Computed values

Calculations on electrons in AuTeI in P2₁/c, #14 with r2SCAN + SOC (remark: The undoped crystal's own electrons and holes change the coefficient by 10 μV/K or more up to 10¹⁹ per cm³ at 900 K, and the second set's often at heavier doping and lower temperature too. Those values hang on the gap, and on giving electrons and holes the same relaxation time. r2SCAN usually makes a gap too narrow. HSE06 gives these bands a gap of 1.15 eV) yield a thermopower S with 1e+18 carriers/cm³ at 900 K of -221 μV/K, a thermopower S with 1e+19 carriers/cm³ at 900 K of -494 μV/K, a thermopower S with 1e+20 carriers/cm³ at 900 K of -347 μV/K and a thermopower S with 1e+21 carriers/cm³ at 900 K of -154 μV/K.

With HSE06 + SOC, we obtain for electrons in magnesium carbide Mg₂C₃ in Pnnm, #58 a thermopower S with 1e+18 carriers/cm³ at 900 K of -627 μV/K, a thermopower S with 1e+19 carriers/cm³ at 900 K of -429 μV/K, a thermopower S with 1e+20 carriers/cm³ at 900 K of -236 μV/K and a thermopower S with 1e+21 carriers/cm³ at 900 K of -84 μV/K.

With r2SCAN + SOC, we obtain for holes in YSc(BO₃)₂ in R3̄, #148 a thermopower S with 1e+18 carriers/cm³ at 900 K of 845 μV/K, a thermopower S with 1e+19 carriers/cm³ at 900 K of 647 μV/K, a thermopower S with 1e+20 carriers/cm³ at 900 K of 449 μV/K and a thermopower S with 1e+21 carriers/cm³ at 900 K of 252 μV/K.

Calculations on electrons in scandium indium telluride ScInTe₃ in Cmc2₁, #36 with r2SCAN + SOC (remark: The undoped crystal's own electrons and holes change the coefficient by 10 μV/K or more up to 10¹⁸ per cm³ at 600 K and up to 10¹⁹ at 900 K, and the second set's often at heavier doping and lower temperature too. Those values hang on the gap, and on giving electrons and holes the same relaxation time. r2SCAN usually makes a gap too narrow. HSE06 gives these bands a gap of 0.86 eV) yield a thermopower S with 1e+18 carriers/cm³ at 900 K of -42 μV/K, a thermopower S with 1e+19 carriers/cm³ at 900 K of -300 μV/K, a thermopower S with 1e+20 carriers/cm³ at 900 K of -269 μV/K and a thermopower S with 1e+21 carriers/cm³ at 900 K of -94 μV/K.

Calculations on electrons in HgCd4S5 in R3m with r2SCAN + SOC yield a thermopower S with 1e+18 carriers/cm³ at 900 K of -381 μV/K, a thermopower S with 1e+19 carriers/cm³ at 900 K of -198 μV/K and a thermopower S with 1e+20 carriers/cm³ at 900 K of -66 μV/K.

With r2SCAN + SOC, we obtain for holes in Sr₂BN₂Cl in Pnma, #62 a thermopower S with 1e+18 carriers/cm³ at 900 K of 813 μV/K, a thermopower S with 1e+19 carriers/cm³ at 900 K of 615 μV/K, a thermopower S with 1e+20 carriers/cm³ at 900 K of 416 μV/K and a thermopower S with 1e+21 carriers/cm³ at 900 K of 220 μV/K.

With HSE06 + SOC, we obtain for electrons in ordered Cd₀.₈Zn₀.₂O in I4, #79 a thermopower S with 1e+18 carriers/cm³ at 900 K of -407 μV/K, a thermopower S with 1e+19 carriers/cm³ at 900 K of -224 μV/K and a thermopower S with 1e+20 carriers/cm³ at 900 K of -79 μV/K.

Calculations on holes in ZnMo2O7 in P21 with HSE06 + SOC (remark: The holes are so heavy that they may hop rather than move in bands, which the calculation assumes) yield a thermopower S with 1e+18 carriers/cm³ at 900 K of 799 μV/K, a thermopower S with 1e+19 carriers/cm³ at 900 K of 601 μV/K, a thermopower S with 1e+20 carriers/cm³ at 900 K of 402 μV/K and a thermopower S with 1e+21 carriers/cm³ at 900 K of 201 μV/K.